We ran HSE06 on r2SCAN geometries on an O atom (bonded to 4 Zn; 3.02 Å from the defect) at an O vacancy holding one H (charge +1; as H on metal; the missing O was bonded to 1 In, 1 Ga and 2 Zn; nearest metals Zn at 1.8 Å, Zn at 1.9 Å, In at 2.2 Å, Ga at 2.3 Å and Zn at 3.4 Å) in amorphous InGaZnO_x (In/Ga/Zn molar ratio 2/1/3) (remark: such values missed their lab check; a learned potential made the glass) and found that its NQCC C_Q for ¹⁷O is -2.43 MHz.